{"compound": "aluminum (110) (clean starting surface, added oxygen coverage 8.9 nm⁻²)", "system": "recoil ejection of Al from the surface, outward normal kick of 15.51 eV, Al site with 2 Al-Al and 4 Al-O bonds to the surface, 0.49 Å down from the uppermost atom, 0.90 nm² surface cell at 0 K, one trajectory", "method": "r2SCAN molecular dynamics", "force pulling the Al back (at 46.45 fs) [eV/Å]": 1.95, "force pulling the Al back (at 55.45 fs) [eV/Å]": 1.44, "force pulling the Al back (at 67.5 fs) [eV/Å]": 0.93, "force pulling the Al back (at 80.78 fs) [eV/Å]": 0.52, "force pulling the Al back (at 92.54 fs) [eV/Å]": 0.36}